Q: What does DFT-r2SCAN give for Li3TcO4 [No. 59]?
A: The mean Bader basin volume (Li) is 2.9 Å³, the mean Bader basin volume (Tc) is 11.3 Å³ and the mean Bader basin volume (O) is 15.2 Å³.

Task: estimate the DFT-r2SCAN result for Y2V4Ga3C3 [No. 15].
Answer: mean Bader basin volume (Y) 14.2 Å³, mean Bader basin volume (V) 10.1 Å³, mean Bader basin volume (Ga) 20.3 Å³ and mean Bader basin volume (C) 12.4 Å³

Task: estimate the DFT-r2SCAN result for Zn5Al3 [No. 166].
Answer: mean Bader basin volume (Zn) 16.3 Å³ and mean Bader basin volume (Al) 13.2 Å³

Q: What does r²SCAN+rVV10 give for K3Nb2S11 [No. 15]?
A: The mean Bader basin volume (K) is 21.5 Å³, the mean Bader basin volume (Nb) is 12.1 Å³ and the mean Bader basin volume (S) is 29.0 Å³.

Task: estimate the r²SCAN+rVV10 result for LiAg2LaCl6 [No. 146].
Answer: mean Bader basin volume (Li) 3.8 Å³, mean Bader basin volume (Ag) 19.9 Å³, mean Bader basin volume (La) 20.6 Å³ and mean Bader basin volume (Cl) 29.9 Å³

Task: estimate the DFT-r2SCAN result for BaBi2O5 [No. 63].
Answer: mean Bader basin volume (Ba) 26.3 Å³, mean Bader basin volume (Bi) 16.5 Å³ and mean Bader basin volume (O) 16.4 Å³

Task: estimate the DFT-r2SCAN result for WMn2Pd9 [No. 123].
Answer: mean Bader basin volume (W) 13.7 Å³, mean Bader basin volume (Mn) 11.2 Å³ and mean Bader basin volume (Pd) 15.9 Å³

Task: estimate the DFT-r2SCAN result for Ti3Ta [No. 63].
Answer: mean Bader basin volume (Ti) 14.2 Å³ and mean Bader basin volume (Ta) 27.3 Å³

Q: What does r²SCAN+rVV10 give for RuS3Cl8 [No. 2]?
A: The mean Bader basin volume (Ru) is 13.5 Å³, the mean Bader basin volume (S) is 18.1 Å³ and the mean Bader basin volume (Cl) is 27.7 Å³.

Task: estimate the r²SCAN+rVV10 result for KIn2Sn2Cl7 [No. 44].
Answer: mean Bader basin volume (K) 23.9 Å³, mean Bader basin volume (In) 30.8 Å³, mean Bader basin volume (Sn) 22.4 Å³ and mean Bader basin volume (Cl) 34.2 Å³

Task: estimate the r²SCAN+rVV10 result for Ba2GaBi3 [Pmm2].
Answer: mean Bader basin volume (Ba) 31.1 Å³, mean Bader basin volume (Ga) 30.6 Å³ and mean Bader basin volume (Bi) 43.4 Å³

Task: estimate the DFT-r2SCAN result for Y2RhSn4 [No. 38].
Answer: mean Bader basin volume (Y) 17.7 Å³, mean Bader basin volume (Rh) 22.9 Å³ and mean Bader basin volume (Sn) 28.7 Å³

Task: estimate the DFT-r2SCAN result for Sr3Pd3Ga2 [No. 63].
Answer: mean Bader basin volume (Sr) 20.5 Å³, mean Bader basin volume (Pd) 29.9 Å³ and mean Bader basin volume (Ga) 20.7 Å³

Task: estimate the DFT-r2SCAN result for BaAgIn5 [No. 123].
Answer: mean Bader basin volume (Ba) 26.0 Å³, mean Bader basin volume (Ag) 23.0 Å³ and mean Bader basin volume (In) 29.1 Å³

Q: What does r²SCAN+rVV10 give for Y5Br8 [No. 12]?
A: The mean Bader basin volume (Y) is 19.7 Å³ and the mean Bader basin volume (Br) is 37.4 Å³.

Task: estimate the r²SCAN+U+rVV10 result for V3SI7 [No. 8].
Answer: mean Bader basin volume (V) 11.4 Å³, mean Bader basin volume (S) 29.9 Å³ and mean Bader basin volume (I) 41.0 Å³

Q: What does DFT-r2SCAN give for TiV4Al [Cmmm]?
A: The mean Bader basin volume (Ti) is 11.9 Å³, the mean Bader basin volume (V) is 14.9 Å³ and the mean Bader basin volume (Al) is 17.3 Å³.

Task: estimate the DFT-r2SCAN result for FeNi6Pd [No. 187].
Answer: mean Bader basin volume (Fe) 10.7 Å³, mean Bader basin volume (Ni) 11.0 Å³ and mean Bader basin volume (Pd) 14.2 Å³

Task: estimate the DFT-r2SCAN result for Mg2Zn17 [No. 166].
Answer: mean Bader basin volume (Mg) 7.2 Å³ and mean Bader basin volume (Zn) 16.2 Å³

Task: estimate the r²SCAN+rVV10 result for CdBi2 [No. 98].
Answer: mean Bader basin volume (Cd) 26.9 Å³ and mean Bader basin volume (Bi) 37.5 Å³

Task: estimate the DFT-r2SCAN result for La2Ir3Al9 [No. 63].
Answer: mean Bader basin volume (La) 20.9 Å³, mean Bader basin volume (Ir) 37.5 Å³ and mean Bader basin volume (Al) 10.0 Å³

Task: estimate the DFT-r2SCAN result for strontium selenate [No. 64].
Answer: mean Bader basin volume (Sr) 16.8 Å³, mean Bader basin volume (Se) 8.1 Å³ and mean Bader basin volume (O) 17.2 Å³

Task: estimate the DFT-r2SCAN result for Ag15In4Al [No. 123].
Answer: mean Bader basin volume (Ag) 18.3 Å³, mean Bader basin volume (In) 18.3 Å³ and mean Bader basin volume (Al) 12.2 Å³

Task: estimate the DFT-r2SCAN result for BaSr3Al8 [No. 160].
Answer: mean Bader basin volume (Ba) 26.3 Å³, mean Bader basin volume (Sr) 19.7 Å³ and mean Bader basin volume (Al) 25.4 Å³

Q: What does DFT-r2SCAN give for CuAuS4 [P21/m]?
A: The mean Bader basin volume (Cu) is 13.6 Å³, the mean Bader basin volume (Au) is 20.5 Å³ and the mean Bader basin volume (S) is 20.8 Å³.

Q: What does DFT-r2SCAN give for K2AgBiF6 [No. 14]?
A: The mean Bader basin volume (K) is 19.8 Å³, the mean Bader basin volume (Ag) is 20.5 Å³, the mean Bader basin volume (Bi) is 17.5 Å³ and the mean Bader basin volume (F) is 17.1 Å³.

Task: estimate the r²SCAN+rVV10 result for La4ZrN4 [No. 166].
Answer: mean Bader basin volume (La) 24.7 Å³, mean Bader basin volume (Zr) 12.3 Å³ and mean Bader basin volume (N) 14.5 Å³

Q: What does DFT-r2SCAN give for mullite-type Bi2Al4O9?
A: The mean Bader basin volume (Bi) is 19.5 Å³, the mean Bader basin volume (Al) is 3.4 Å³ and the mean Bader basin volume (O) is 14.1 Å³.

Q: What does r²SCAN+rVV10 give for LiTlPb2Br6 [No. 146]?
A: The mean Bader basin volume (Li) is 4.1 Å³, the mean Bader basin volume (Tl) is 32.3 Å³, the mean Bader basin volume (Pb) is 25.6 Å³ and the mean Bader basin volume (Br) is 40.4 Å³.

Task: estimate the DFT-r2SCAN result for La8CuSi2 [No. 12].
Answer: mean Bader basin volume (La) 29.4 Å³, mean Bader basin volume (Cu) 28.6 Å³ and mean Bader basin volume (Si) 32.9 Å³

Q: What does DFT-r2SCAN give for Ti3SiN2 [No. 194]?
A: The mean Bader basin volume (Ti) is 8.7 Å³, the mean Bader basin volume (Si) is 19.6 Å³ and the mean Bader basin volume (N) is 11.1 Å³.

Q: What does r²SCAN+U give for Ti3O(PO4)3 [No. 11]?
A: The mean Bader basin volume (Ti) is 7.7 Å³, the mean Bader basin volume (P) is 2.8 Å³ and the mean Bader basin volume (O) is 16.1 Å³.